First-principles data

Compound & Space group & Method & Remark & Result & expt. \\
\hline
Al$_3$CaLiN$_4$ & I4$_1$/a & r²SCAN & - & aa component of the lattice thermal conductivity tensor at room temperature (BTE with r2SCAN force constants) 3.66 W/mK; b-axis lattice thermal conductivity at room temperature from the Boltzmann transport equation with r2SCAN 3.66 W/mK; c-axis lattice thermal conductivity at room temperature from the Boltzmann transport equation with r2SCAN 5.17 W/mK; Λ$_{50}$ at room temperature (phonon BTE, r2SCAN) 14.9 nm; isotropic average of the lattice thermal conductivity tensor at room temperature without isotopic disorder (phonon Boltzmann equation, r2SCAN meta-GGA) 4.21 W/mK; four-phonon contribution to the total scattering rate of heat-carrying phonons at room temperature (BTE, r2SCAN) 12.3 % & - \\
15R-SZn & - & r2SCAN+rVV10 & - & aa component of the lattice thermal conductivity tensor at room temperature (BTE with r2SCAN force constants) 34.62 W/mK; b-axis lattice thermal conductivity at room temperature from the Boltzmann transport equation with r2SCAN 34.62 W/mK; c-axis lattice thermal conductivity at room temperature from the Boltzmann transport equation with r2SCAN 34.82 W/mK; Λ$_{50}$ at room temperature (phonon BTE, r2SCAN) 339.2 nm; isotropic average of the lattice thermal conductivity tensor at room temperature without isotopic disorder (phonon Boltzmann equation, r2SCAN meta-GGA) 38.70 W/mK; four-phonon contribution to the total scattering rate of heat-carrying phonons at room temperature (BTE, r2SCAN) 24.0 % & SZn (wurtzite, P63mc): thermal conductivity = 27 W/(m K) (in the basal plane); SZn (zincblende, F-43m): thermal conductivity = 0.264 W/(cm K) (273 K) \\
As$_4$BeSi$_2$Zn & I$\bar{4}$ & r²SCAN & - & aa component of the lattice thermal conductivity tensor at room temperature (BTE with r2SCAN force constants) 40.61 W/mK; b-axis lattice thermal conductivity at room temperature from the Boltzmann transport equation with r2SCAN 40.61 W/mK; c-axis lattice thermal conductivity at room temperature from the Boltzmann transport equation with r2SCAN 36.45 W/mK; Λ$_{50}$ at room temperature (phonon BTE, r2SCAN) 424.4 nm; isotropic average of the lattice thermal conductivity tensor at room temperature without isotopic disorder (phonon Boltzmann equation, r2SCAN meta-GGA) 41.05 W/mK; four-phonon contribution to the total scattering rate of heat-carrying phonons at room temperature (BTE, r2SCAN) 7.6 % & - \\
BLiO$_2$ & I$\bar{4}$2d & r²SCAN & - & aa component of the lattice thermal conductivity tensor at room temperature (BTE with r2SCAN force constants) 34.58 W/mK; b-axis lattice thermal conductivity at room temperature from the Boltzmann transport equation with r2SCAN 34.58 W/mK; c-axis lattice thermal conductivity at room temperature from the Boltzmann transport equation with r2SCAN 37.73 W/mK; Λ$_{50}$ at room temperature (phonon BTE, r2SCAN) 71.4 nm; isotropic average of the lattice thermal conductivity tensor at room temperature without isotopic disorder (phonon Boltzmann equation, r2SCAN meta-GGA) 36.85 W/mK; four-phonon contribution to the total scattering rate of heat-carrying phonons at room temperature (BTE, r2SCAN) 3.9 % & - \\
AlH$_6$LiMg & P321 & r2SCAN+rVV10 & - & aa component of the lattice thermal conductivity tensor at room temperature (BTE with r2SCAN force constants) 10.40 W/mK; b-axis lattice thermal conductivity at room temperature from the Boltzmann transport equation with r2SCAN 10.40 W/mK; c-axis lattice thermal conductivity at room temperature from the Boltzmann transport equation with r2SCAN 12.43 W/mK; Λ$_{50}$ at room temperature (phonon BTE, r2SCAN) 55.8 nm; isotropic average of the lattice thermal conductivity tensor at room temperature without isotopic disorder (phonon Boltzmann equation, r2SCAN meta-GGA) 11.50 W/mK; four-phonon contribution to the total scattering rate of heat-carrying phonons at room temperature (BTE, r2SCAN) 4.4 % & - \\
ordered Cu$_2$Cd$_{0.5}$Zn$_{0.5}$SnS$_4$ & P$\bar{4}$2m & r2SCAN+rVV10 & - & aa component of the lattice thermal conductivity tensor at room temperature (BTE with r2SCAN force constants) 7.45 W/mK; b-axis lattice thermal conductivity at room temperature from the Boltzmann transport equation with r2SCAN 7.45 W/mK; c-axis lattice thermal conductivity at room temperature from the Boltzmann transport equation with r2SCAN 5.74 W/mK; Λ$_{50}$ at room temperature (phonon BTE, r2SCAN) 154.9 nm; isotropic average of the lattice thermal conductivity tensor at room temperature without isotopic disorder (phonon Boltzmann equation, r2SCAN meta-GGA) 7.00 W/mK; four-phonon contribution to the total scattering rate of heat-carrying phonons at room temperature (BTE, r2SCAN) 23.2 % & - \\
AlLiTe$_2$ & I$\bar{4}$2d & r2SCAN+rVV10 & - & aa component of the lattice thermal conductivity tensor at room temperature (BTE with r2SCAN force constants) 5.65 W/mK; b-axis lattice thermal conductivity at room temperature from the Boltzmann transport equation with r2SCAN 5.65 W/mK; c-axis lattice thermal conductivity at room temperature from the Boltzmann transport equation with r2SCAN 7.60 W/mK; Λ$_{50}$ at room temperature (phonon BTE, r2SCAN) 78.8 nm; isotropic average of the lattice thermal conductivity tensor at room temperature without isotopic disorder (phonon Boltzmann equation, r2SCAN meta-GGA) 6.57 W/mK; four-phonon contribution to the total scattering rate of heat-carrying phonons at room temperature (BTE, r2SCAN) 15.2 % & - \\
AlCuS$_4$Sn & Imma & r²SCAN & - & aa component of the lattice thermal conductivity tensor at room temperature (BTE with r2SCAN force constants) 6.28 W/mK; b-axis lattice thermal conductivity at room temperature from the Boltzmann transport equation with r2SCAN 6.59 W/mK; c-axis lattice thermal conductivity at room temperature from the Boltzmann transport equation with r2SCAN 5.92 W/mK; Λ$_{50}$ at room temperature (phonon BTE, r2SCAN) 117.5 nm; isotropic average of the lattice thermal conductivity tensor at room temperature without isotopic disorder (phonon Boltzmann equation, r2SCAN meta-GGA) 6.32 W/mK; four-phonon contribution to the total scattering rate of heat-carrying phonons at room temperature (BTE, r2SCAN) 7.5 % & - \\
Cd2ZnTe2S & Cmc21 & r2SCAN+rVV10 & - & aa component of the lattice thermal conductivity tensor at room temperature (BTE with r2SCAN force constants) 3.19 W/mK; b-axis lattice thermal conductivity at room temperature from the Boltzmann transport equation with r2SCAN 3.72 W/mK; c-axis lattice thermal conductivity at room temperature from the Boltzmann transport equation with r2SCAN 3.80 W/mK; Λ$_{50}$ at room temperature (phonon BTE, r2SCAN) 113.0 nm; isotropic average of the lattice thermal conductivity tensor at room temperature without isotopic disorder (phonon Boltzmann equation, r2SCAN meta-GGA) 3.63 W/mK; four-phonon contribution to the total scattering rate of heat-carrying phonons at room temperature (BTE, r2SCAN) 24.0 % & - \\
AlAs$_3$Ca$_3$ & Pnma & r²SCAN & - & aa component of the lattice thermal conductivity tensor at room temperature (BTE with r2SCAN force constants) 1.79 W/mK; b-axis lattice thermal conductivity at room temperature from the Boltzmann transport equation with r2SCAN 3.71 W/mK; c-axis lattice thermal conductivity at room temperature from the Boltzmann transport equation with r2SCAN 1.52 W/mK; Λ$_{50}$ at room temperature (phonon BTE, r2SCAN) 16.4 nm; isotropic average of the lattice thermal conductivity tensor at room temperature without isotopic disorder (phonon Boltzmann equation, r2SCAN meta-GGA) 2.36 W/mK; four-phonon contribution to the total scattering rate of heat-carrying phonons at room temperature (BTE, r2SCAN) 6.6 % & - \\
AgAlTe$_2$ & I$\bar{4}$2d & r2SCAN+rVV10 & - & aa component of the lattice thermal conductivity tensor at room temperature (BTE with r2SCAN force constants) 1.55 W/mK; b-axis lattice thermal conductivity at room temperature from the Boltzmann transport equation with r2SCAN 1.55 W/mK; c-axis lattice thermal conductivity at room temperature from the Boltzmann transport equation with r2SCAN 1.44 W/mK; Λ$_{50}$ at room temperature (phonon BTE, r2SCAN) 45.0 nm; isotropic average of the lattice thermal conductivity tensor at room temperature without isotopic disorder (phonon Boltzmann equation, r2SCAN meta-GGA) 1.52 W/mK; four-phonon contribution to the total scattering rate of heat-carrying phonons at room temperature (BTE, r2SCAN) 26.5 % & - \\
Mn$_4$RhS$_8$ & C2/m & r²SCAN & without scattering by electrons or spins & aa component of the lattice thermal conductivity tensor at room temperature (BTE with r2SCAN force constants) 5.15 W/mK; b-axis lattice thermal conductivity at room temperature from the Boltzmann transport equation with r2SCAN 6.58 W/mK; c-axis lattice thermal conductivity at room temperature from the Boltzmann transport equation with r2SCAN 5.30 W/mK; isotropic average of the lattice thermal conductivity tensor at room temperature without isotopic disorder (phonon Boltzmann equation, r2SCAN meta-GGA) 5.43 W/mK; LTC in the direction of easiest heat flow at room temperature from the phonon Boltzmann equation at the r2SCAN level 6.58 W/mK & - \\